We ran the study of a defect (r2SCAN, against HSE06's band edges) on interstitial H in OsGaAl in Fdd2 and found that its defect formation energy at mid-gap under the most favorable growth conditions is 1.85 eV. When Co6Ge2B in Amm2 is calculated with r2SCAN, the net magnetization is 0.0 μ_B/atom. We ran r2SCAN on TlSi2O4 in R-3m and found that its mass per unit volume is 3.94 g/cc, its cohesive energy is 5.73 eV/atom and its DOS at the Fermi level is 0.126 per eV per atom. When silicon monotelluride (SiTe) in P2_1/c is calculated with r2SCAN+rVV10, the compression modulus is 26 GPa. We ran r2SCAN+rVV10 on Li2CaOS in P63/mmc and found that its mean atomic volume is 15 Å^3/atom. We ran r2SCAN on Cu3Sc2AlO6 in C2/m and found that its mean atomic volume is 12 Å^3/atom. We ran r2SCAN on PmAlO3 in R-3c and found that its formation energy is -3.6 eV/atom. We ran r2SCAN on KHf20Ta6C24Se4 in Pm and found that its formation energy is -1.1 eV/atom. When CoRh3 in P6_3/mmc is calculated with r2SCAN, the calculated bandgap is 0.0 eV. When the (001) Pt4Ag4Ga surface in C2/m (sites: 1) is calculated with RPA, on RPBE's structures (remark: relaxed again to a volume 8% larger than its try's), the ΔE_O* (RPA) is 1.43 eV, the adsorption energy of OH in the random phase approximation is 0.42 eV and the ΔE_O* − ΔE_OH* at the RPA level is 1.01 eV. We ran r2SCAN on La2OTe2 in Pmmn and found that its mean atomic volume is 29 Å^3/atom. We ran r2SCAN on a neutral N vacancy in Er3ZnN in Pnma (μ_N at the N-rich limit) and found that its defect formation enthalpy ΔHf is 4.7 eV. When the (110) CoBe4Al surface in F-43m (spin-restricted) is calculated with r2SCAN, the workfunction is 4.7 eV. We ran r2SCAN+U on K2NaMoO5 in Pbcm and found that its formation energy is -1.9 eV/atom. When the (100) B23C18N23 surface in Cm is calculated with r2SCAN, the γ_surf is 0.1 J m⁻². When Sc5Zr4N10 in C2/m is calculated with r2SCAN+rVV10, the mean atomic volume is 12 Å^3/atom. We ran r2SCAN on the (103) Sc3TaFe8 surface in P-4m2 and found that its γ_surf is 2.3 J m⁻². When ordered NaSn0.75Ge0.25P in R3m is calculated with r2SCAN+rVV10, the modulus of rigidity (G) is 16 GPa and the modulus of elasticity is 42 GPa. We ran r2SCANh on K15N16O16BrF32 in P1 and found that its mean atomic volume is 16 Å^3/atom. We ran r2SCAN on Cu4WO5 in I4 and found that its mass per unit volume is 6.62 g/cc, its decomposition energy ΔEd (compound minus competing phases) is 42 meV atom⁻¹ and its cohesive energy is 4.97 eV/atom. When Cu16Cd7PdSi8Te8S24 in Cm is calculated with r2SCAN with spin-orbit coupling, the overall single-axis fraction of the CBM spin texture (r2SCAN) is 75 % and the valley splitting at the valence band maximum (r2SCAN) is 0.000 meV. When MgAl2As2Te in Cmc21 (carriers: holes) is calculated with HSE06, the hole mass mh along the lowest-mass direction with the HSE06 hybrid functional is 0.31 m0, the HSE06 hole effective mass along the heaviest direction is 1.08 m0, the assured hole DOS mass mdh calculated with the HSE06 hybrid functional is 0.58 m0, the hole Fermi surface complexity factor (HSE06) is 1.0, the assured hole Fermi surface complexity factor (HSE06) is 1.0 and the smallest HSE06-calculated vertical energy distance from the hole band to the next band near the VB edge is 0.06 eV. When Os3Sb2S4 in P21/c is calculated with r2SCAN+rVV10, the net magnetization is 0.0 μ_B/atom. We ran r2SCAN on CaNiPt4 in P-6m2 and found that its modulus of rigidity (G) is 69 GPa and its modulus of elasticity is 183 GPa. We ran r2SCAN on the (10-17) Sc15VRu8OsPt7 surface in R3m and found that its γ_surf is 2.0 J m⁻². We ran r2SCAN on NaHf2NS2 in P-3m1 and found that its compression modulus is 106 GPa. We ran r2SCAN on a neutral Se vacancy in Ca3CdZnAs2Se2 in R3m and found that its total magnetic moment change ΔM upon vacancy formation is 0.00 Bohr magnetons. We ran r2SCAN on TiV2WO10 in Pc and found that its compression modulus is 40 GPa. As measured, NaOH(H2O) (Pbca) has a formation enthalpy of -732.7 kJ/mol, or -1.266 eV/atom (298 K). When NaOH·H2O in Pca2_1 is calculated with r2SCAN+rVV10, the formation energy is -1.3 eV/atom. We ran r2SCAN+rVV10 on the (001) surface of HgIF in P21/m (remark: about 1.1 eV more on a face of like energy) and found that its electron affinity χ from a semilocal functional is 5.06 eV and its VBM depth below vacuum (semi-local functional) is 6.15 eV. When Mn9Ge in P4/m is calculated with r2SCAN (remark: the magnetic order is undecided), the net magnetization is 0.4 μ_B/atom. We ran r2SCAN on BaY3Pt4 in Pmn2_1 and found that its mass per unit volume is 10.32 g/cc, its cohesive energy is 5.85 eV/atom and its DOS at the Fermi level is 0.54 per eV per atom.